Ca₂MgCu₄Si₃ (space group P4̄m2), Bi-on-Si substitution (4-fold site), 1 in every 12 substituted by r2SCAN meta-GGA → density of electronic states g(E) within roughly 0.4 eV on either side of the Fermi level 0.372 states/eV per atom
Ti₄CrCN₄ (space group R3m), Hf-on-Ti substitution (site 2 of 4), 1 in every 16 substituted by SevenNet-0 (machine-learned potential) → substitutional energy 0.05 eV
CaMgGa3 (space group I-4m2), (100) surface, 4.2 Å film by r2SCAN meta-GGA → mean nearest-neighbour (NN) spacing 2.686 Å, film thickness t from the outermost nuclear positions 3.503 Å, separation of the closest pair of atoms 2.522 Å
Al₄CS₄ (space group Cmc2₁) by r2SCAN meta-GGA → electron effective mass 0.35 m_e
TiIn₂ (space group Cmmm), (100) slab, 4.2 Å thick film by r2SCAN+SOC (remark: doubtful: it includes the strain energy of another functional's geometry) → surface energy σ 1.11 J m⁻²
B₅P₂AsSb₂ (space group C2), Se-on-Sb substitution, 1 in every 8 substituted by mBEEF → calculated maximum bandgap in the neighbourhood of the Fermi energy 1.370 eV, calculated E_LUMO − E_HOMO 0.000 eV
Cd5Zn3Se6Te2 (space group R3m), neutral Cd-on-Te antisite (next to 4 Cd), 48-atom cell, from the pure elements by SG4 (remark: doubtful: it includes the strain energy of another functional's geometry) → formation enthalpy 2.22 eV
Mg₂Zn₃SSe₄ (space group Imm2), (100) slab, 8.0 Å thick film by r2SCAN+D3(BJ) → valence band maximum below the vacuum level 6.16 eV